formula	symmetry	system	theory	remark	result
aqueous acid–base equilibrium [HfCl3(OH)(H2O)2] ⇌ H⁺ + [HfCl3(OH)2(H2O)]⁻	-	-	PBE0-D3(BJ)/SMD//B3LYP-D4 with 12 explicit outer waters	the same calculation in ωB97M-V/SMD missed its lab check; the method's mean absolute error on like measurements is 2.2 log units	acidity constant pK_a at 25 °C 2.5
reaction Cu(dmap)2* → Cu(dmap)* + dmap* on Al-terminated θ-CuAl2(001) precovered with 1.1 dmap per nm²	-	1.83 nm² cell, dmap: 1-dimethylamino-2-propoxide	RPBE//rev-vdW-DF2	the surface itself rearranges; it binds differently on the clean surface	difference in gas-referenced transition-state energy between the covered and clean surfaces (covered − clean) 0.93 eV
C6* chain formation from the C6* ring on molybdenum (321)	-	chain-C6: a chain of bare carbon atoms, ring-C6: a ring of bare carbon atoms	harmonic transition-state theory on r2SCAN+rVV10//rev-vdW-DF2	the same calculation in rev-vdW-DF2 missed its lab check on barriers	log10(kf/s⁻¹) at 200 °C 8.3; log10(kf/s⁻¹) at 300 °C 9.2; log10(kf/s⁻¹) at 400 °C 9.8; log10 of the reverse rate constant in s⁻¹ at 300 °C -6.6
homogeneous gas reaction in which Fe(CO)4 oxidatively adds H2 to afford FeH2(CO)4	-	-	transition-state theory with Eckart tunneling on r2SCAN-D4//ωB97X-D3(BJ)	the same calculation in ωB97M-V missed its lab check on rates; in ωB97M-V at 300 °C it's limited by collisions, so only an upper bound; needs a change of spin, so may be far slower; overstated, as the saddle lies below the reactants; may be far slower at low pressure	log10 of the high-pressure-limit rate constant (cm³ molecule⁻¹ s⁻¹) for the singlet pathway at 100 °C -8.8; log10 of the high-pressure-limit rate constant (cm³ molecule⁻¹ s⁻¹) for the singlet pathway at 200 °C -8.8; log10 of the high-pressure-limit rate constant (cm³ molecule⁻¹ s⁻¹) for the singlet pathway at 300 °C -8.7; log10 of the high-pressure-limit rate constant (cm³ molecule⁻¹ s⁻¹) for the singlet pathway at 400 °C -8.8
WCl6* + SiI3* -> WCl5* + SiClI3* on Si-terminated tetragonal WSi2 (112)	-	-	harmonic transition-state theory on RPBE//rev-vdW-DF2	an adsorbate has partly split; only an estimate, as no saddle converged; further bonds break past the saddle	log10 of the reverse rate constant in s⁻¹ at 300 °C, per site at unit coverages 0.2
a-SiO2 with OH coverage of 4.1 nm⁻²	-	C atom (in C6H16N, which has no bond to the surface; bonded to 3 H and C; one of 3 alike) of reacted NEt3 (turned into C6H16N (with H from the slab, with no bond to the surface)), surface concentration Γ = 0.69 nm⁻²	r2SCAN ΔSCF on r2SCAN+rVV10 geometries	its lab check passed, but had no case like this; one small patch, and a learned potential made the glass; the surface is metastable, as it has a lower form; other products may be lower	EB(C 1s) (adsorbate-free surface E_vac = 0, calibrated to one experimental line) 290.85 eV
monoclinic (P21/c) HfO2 with Mg on 9.38% of the cation sites and compensating vacancies on 4.69% of the O sites	-	stress-free, one quasi-random Hf29Mg3O61 cell	HSE06	not checked against measurements	minimum pseudocubic lattice parameter 5.135 angstrom; intermediate axis length of the pseudocubic unit cell 5.135 angstrom; longest pseudocubic lattice parameter 5.285 angstrom
bare Ru(0001) versus methylated amorphous SiO2 (SiOCH model) with 2.8 Si-CH3 per nm² and 1.4 OH per nm²	-	initial uptake of bis(ethylcyclopentadienyl)ruthenium after the inhibitor thiophene (100 Pa; a layer with a one-molecule gap in each cell wherever it stays), gas-phase precursor at a pressure of 10 Pa	transition-state theory on rev-vdW-DF2//r2SCAN+rVV10 (no better than guessing on published processes)	this method missed its lab check on sticking probabilities; first steps on ideal surfaces, not a film's selectivity; one patch of a glass that a learned potential made; the limits are for a further step that takes 1 s or no time; the slab may have a lower form; this approach missed its lab check on selectivity; uptake on Ru(0001) may be too high; uptake on SiOCH may be too high	lower bound on the base-10 logarithm of the uptake rate on Ru(0001) relative to SiOCH at 150 °C 18.3; upper limit of the log10 uptake-rate ratio Ru(0001)/SiOCH at 150 °C 21.3
InGaZnO4 (amorphous, low density, 5.24 g/cm³)	-	O atom (bonded to 2 In and 1 Ga; to 3 In without the defect; 3.65 Å from the defect) at interstitial H (charge -1; as a hydroxyl; nearest metals Zn at 2.5 Å, In at 2.5 Å, In at 2.6 Å, Zn at 2.6 Å and In at 3.6 Å)	HSE06 on r2SCAN geometries	such values missed their lab check; a learned potential made the glass; metals trap two of the electrons, and in HSE06 such forms are almost never as stable as charge +1; includes a lasting rearrangement of the glass; the sign means little, as η is near 1	C_Q(¹⁷O) 4.33 MHz
wurtzite ZnO	P63mc	interstitial Au	HSE06 + a hydrogenic model with r2SCAN's band mass	a lower state may be missing; spin-orbit coupling matters here, and is left out; less sure for a partly filled d or f shell; the host's gap may be too narrow; this method missed its lab check	charge-state transition level (+1/0) referenced to the VBM 2.51 eV; donor ionization energy (+1/0) 0.03 eV
oxygen vacancy near the a-HfO2/a-Al2O3 interface	-	4.1 Å into a-HfO2 from interface 2, 3 Hf neighbors (EF = E_VBM of a-HfO2, μ set by O2 molecules)	HSE06	one site in one model; a lower structure may be missing; not checked against measurements	E^f (q = +2) -3.32 eV
substrate-free 1L 1T-SnS2 containing an intralayer Sn interstitial	-	-	rev-vdW-DF2	a carrier spreads over the cell; the same atoms are lower as another defect; such values missed their lab check	charge-state transition level (+2/+1) referenced to the VBM 0.42 eV; charge-state transition level (+2/+1) under the CBM 1.06 eV; defect level ε(+2/+1) with respect to the vacuum level -6.52 eV; charge-state transition level (+1/0) referenced to the VBM 0.99 eV; donor ionization energy (+1/0) 0.49 eV; defect level ε(+1/0) with respect to the vacuum level -5.95 eV
splitting of chemisorbed TaI2 into adsorbed TaI and an iodine adatom on Al-terminated Al3Ta(110)	-	-	r2SCAN+rVV10//rev-vdW-DF2	this method puts whole depositions too far uphill	ΔEr (each adsorbed species calculated separately) 0.57 eV
gas-phase dissociation SnH(OMe)2 → SnH(OMe) + OCH3	-	-	r2SCAN-D4//ωB97X-D3(BJ)	not checked against measurements	energy required to break the bond at T = 0 K 1.77 eV
gaseous tetramethoxygermane (Ge(OMe)4)	-	Ge atom (bonded to 4 O), one molecule in free space	PBEsol ΔSCF on r2SCAN+rVV10 geometries	a 3p hole stands in for the 3d one	vacuum-referenced Ge 3d5/2 core-level binding energy calibrated against one experimental peak 37.31 eV; Ge 3d5/2 CLS relative to Ge coordinated to 4 H in an isolated GeH4 molecule 0.46 eV
monoclinic HfO2	P21/c	interstitial Ir, net spin 1 μB at charge 0 and 0 μB at charge -1, in a metastable form at charge 0	HISS + one-dimensional multiphonon theory with HSE06 coupling	one charge is never the lowest (negative U); such values missed their lab check badly, and real capture can be far faster	electron capture cross section by direct multiphonon emission at room temperature for the defect in charge state 0 2.9e-18 cm²
wurtzite ZnO with Na on 4.17% of the cation sites and B on 4.17% of the cation sites	-	stress-free, one quasi-random Zn44Na2B2O48 cell, single domain	PBEsol	the same calculation in r2SCAN+rVV10 missed its lab check	piezoelectric strain coefficient d33 10.9 pm/V; piezoelectric strain coefficient d31 -5.5 pm/V; piezoelectric strain coefficient d15 -13.0 pm/V; effective piezoelectric coefficient d33,f of a clamped film along c 5.48 pm/V
C vacancy near the SiO2/4H-SiC interface, with SiO2 on both polar faces	-	Si-coordinated site (CN = 4) in 4H-SiC, d = 3.8 Å from interface 1, (0001) Si face in contact with SiO2	HSE06	one site in one model	net spin moment, q = -1 1 Bohr magnetons; nearest Si–Si spacing across the vacancy for q = -1 2.63 angstrom; largest atomic Hirshfeld spin population, on Si, charge state -1 0.24 Bohr magnetons
aqueous cleavage of the In-O bond of In(OH)2(H2O)-OGa(OH)2(H2O) (a cluster model of an oxide of In, Ga, Zn or Sn, such as IGZO or ITO) by H2O2 (keeping its O-O bond)	-	3 added explicit waters, c(etchant) = 1 mol/L, via initial addition of the new group to the metal	ωB97M-V/SMD//B3LYP-D4	this method missed its lab check; the metal has fewer neighbors than in many solids, so may react far more easily than its film; the metal may hold too few waters; ωB97M-V's barriers on metals are below measured ones; forms with a further bridge, which can be much lower, were left out	gas-phase electronic energy term in the Gibbs free energy barrier ΔG‡ at 25 °C 92.6 kJ mol⁻¹; implicit solvation contribution to the free energy barrier at 25 °C -49.1 kJ mol⁻¹; zero-point energy contribution to the Gibbs free energy of activation at 25 °C -0.6 kJ mol⁻¹; ΔH_therm contribution to ΔG‡(25 °C) -1.4 kJ mol⁻¹; entropic component of the activation free energy (−TΔS, 25 °C) 1.9 kJ mol⁻¹
HfF4(100) with an extra HfF4 formula unit	-	reaction Hf* + 4 F* + CH4(g) → HfF3(CH3)(g) + HF(g) at the added Hf atom (originally bonded to 6 F), simulation cell with a 1.52 nm² cross-section parallel to the surface	rev-vdW-DF2//r2SCAN+rVV10	r2SCAN+rVV10 missed its lab check on which materials etch	overall reaction energy per atom removed 3.59 eV
gas-phase dissociative ionization e⁻ + Zn(allyl)Cl → ZnCl + allyl⁺ + 2 e⁻	-	-	B2GP-PLYP-D3(BJ)//ωB97X-D3(BJ)	not checked against measurements	thermochemical reaction threshold ΔE(0 K) 10.45 eV
the gas-phase reaction SiH3(tBu) → SiH3 + tBu	-	-	a collision-limit estimate on CCSD(T)//PBE0-D3(BJ)	not checked against measurements	log10 of the upper limit to the high-pressure-limit rate constant (s⁻¹) at 200 °C -16.8; log10 of the upper limit to the high-pressure-limit rate constant (s⁻¹) at 300 °C -10.5; log10 of the upper limit to the high-pressure-limit rate constant (s⁻¹) at 400 °C -6.1
amorphous In-Ga oxide (In:Ga = 1:1)	-	Ga atom (neighbours O at 1.87, 1.90, 1.91, 1.93 and 2.29 Å; nearest metal Ga at 3.10 Å; 3.94 Å from the defect) at an O vacancy (charge +2; the missing O was bonded to 1 In and 2 Ga; nearest metals In at 2.1 Å, Ga at 2.2 Å, Ga at 2.3 Å, Ga at 2.7 Å and Ga at 3.2 Å)	r2SCAN ΔSCF	not checked against measurements; a learned potential made the glass; includes a lasting rearrangement of the glass; without the cell's charged background, about 0.2 eV higher per unit of positive charge	Ga 2p core-level binding energy shift relative to the Ga average in the defect-free film -0.06 eV
amorphous Ga-Zn-O with Ga:Zn = 2:1	-	O vacancy holding one H (charge 0; as H on metal; the missing O was bonded to 2 Ga and 1 Zn; nearest metals Ga at 1.6 Å, Ga at 1.8 Å, Zn at 2.1 Å, Ga at 3.2 Å and Ga at 3.3 Å)	HSE06	not checked against measurements; a learned potential made the glass	relative energy referenced to the average of the two adjacent charge states (if positive, not stable at any Fermi level) 1.12 eV